{"formula": "hydroxylated (101) face of α-cristobalite SiO2 with 4.9 OH nm⁻² present as single silanols", "case": "band of the rock of CH3 bonded to C (mixed with the C-C stretch of CH3 bonded to C; the 3rd highest in wavenumber of 5 such; 6 modes per cell) at the reacting site after the step O-H* + Hf(OiPr)4 → O-Hf(OiPr)3* + iPrOH, simulation cell of 1.6 nm²", "xc": "r2SCAN+rVV10", "remark": "the product may have lower forms", "share of the named motion in the band [%]": 72}